Al2Pt (Fm-3m), fluorite phase, (111)[11-2] shear deformation with the remaining strain components free to relax | r2SCAN meta-GGA (remark: not checked against measurements; approximate; only a few wavevectors were tested) | critical true stress σ_c (elastic instability occurs first) 7.41 GPa | engineering shear strain at the onset of instability 16.1 %
HfSi2 (Cmcm), C49 structure, axes c < a < b, in tension along [001], other stresses relaxed | r2SCAN meta-GGA (remark: not checked against measurements; approximate; only a few wavevectors were tested) | true stress at the onset of the first instability (soft phonon mode) 18.3 GPa | engineering strain at which the crystal first becomes unstable in tension 10.7 %
HfN (Fm-3m), in shear on (111) along [11-2], other stresses relaxed | r2SCAN meta-GGA (remark: not checked against measurements; approximate; only a few wavevectors were tested) | true stress at the onset of the first instability (soft phonon mode) 37.3 GPa | engineering shear strain at the onset of instability 24.6 %
IrSi (Pnma), MnP-type structure, axes b < a < c, in shear on (101) along [010], other stresses relaxed | r2SCAN meta-GGA (remark: not checked against measurements; approximate; only a few wavevectors were tested) | critical true stress σ_c (elastic instability occurs first) 11.2 GPa | engineering shear strain at the onset of instability 16.8 %